## Ba₈AgAs₅ (I4̄), Ge on the As site (Ge_As) (site 1 of 2), 5% Ge
PBEsol results
total magnetic moment per cell: 1 Bohr magnetons

## TiGa2 (I41/amd), (001) surface, 6.0 Å film
r2SCAN results
E_surf: 1.4 J/m²